Calculations on the point defect Sn_Si in NaAlSi (space group Cmme) (doped at 1 in 8, biaxially strained by -1% in the (110) plane) with rSCAN (remark: doubtful: it includes the strain energy of another functional's geometry) yield a substitution energy of 0.18 eV. Calculations on Zn3S2Se (space group R3) with GGA-PBEsol yield a computed band gap of 1.74 eV. With GGA-PBEsol, we obtain for a (100)-oriented surface of K2HgO2 (space group I4/mmm) (slab thickness = 5.8 Å) an E_vac − E_VBM of 3.08 eV. Calculations on a (010)-oriented surface of K2Au2GeSe4 (space group Fddd) (slab thickness = 7.0 Å) with r²SCAN yield an E_vac − E_CBM of 3.20 eV. With r²SCAN, we obtain for the (010) surface of Ta2O5 (space group Pmmn) (6.6 Å film) an E_vac − E_VBM of 5.88 eV. Calculations on a film with its surfaces parallel to the (110) planes of TiSnS4 (~8 Å thick, indexed on the ordered crystal's axes) with HSE yield an E_vac − E_CBM of 5.19 eV. With GGA-PBEsol, we obtain for a (110)-oriented surface of CaF2-type cobalt disilicide (slab thickness = 5.6 Å) a mean nearest-neighbour distance of 2.278 Å, a height difference between the highest and lowest nuclei in the film of 3.776 Å and a minimum interatomic distance of 2.263 Å. Calculations on BiSbSTe2 (space group R3m) with DFT-LDA yield an electron band mass of 0.20 m_e. Calculations on a sheet of Bi2S3 (space group R-3m) (2 layers) with rev-vdW-DF2 yield an E_vac − E_CBM of 5.55 eV. With PBE+D3(BJ), we obtain for the point defect As_S (site 5 of 6) in Sb4S3Se3 (space group Pm) (site fraction 1/12) an a of 11.02 Å, a lattice parameter b of 3.914 Å, a lattice parameter c of 11.60 Å, a mean dopant-site bond length (CN = 3) of 2.728 Å and a volumetric strain based on volume per atom of -0.195 %. Calculations on C substituting for N in Sr2NCl (space group R-3m) (under +1% of biaxial strain in the (0001) plane, 1 in 7) with GGA-PBEsol yield a total magnetic moment per cell of 1 μB. Calculations on the neutral point defect V_Al in yttrium dialuminide (YAl2) (space group Fd-3m) (calculated in a cell of 24 atoms) with r²SCAN yield a mean radial displacement of the defect's first coordination shell (positive outward) of -0.018 Å and a maximum host-atom displacement of 0.035 Å. With GGA-PBE, we obtain for the (11-20) surface of ZrRuN2 (space group R-3m) (9.9 Å film) a γ_surf of 2.67 J/m^2. Calculations on a freestanding sheet of silicon(IV) sulfide (SiS2) with GGA-PBEsol (remark: doubtful: it includes the strain energy of another functional's geometry) yield a ΔHf of -0.67 eV/atom. With r²SCAN, we obtain for a neutral Ga-on-In antisite in InGaO3 (space group R3c) (40-atom cell, from the pure elements) an energy of formation of -0.33 eV. With r2SCAN+D3(BJ), we obtain for PbSn3O8 (space group Cmmm) an electron band mass of 0.17 m_e.